S_ad on RuAl(110) (mixed Al/Ru termination) (1.3 S atoms per nm², energetically preferred site) was studied in rev-vdW-DF2, where its S local vibrational mode (LVM) frequency, lowest of three, host frozen equals 128 cm^-1, its median of the three sulfur vibration frequencies in the rigid-lattice approximation equals 252 cm^-1 and its S vibrational frequency (highest of three modes, frozen lattice) equals 323 cm^-1.